AlGa2BSb4 (P3m1) by rev-vdW-DF2 → V/N 27.2 A^3/atom
Ti-Ta compound TiTa4 (R-3m), (0001)-plane biaxial strain: -1.2% by PBEsol → V/N 17.2 A^3/atom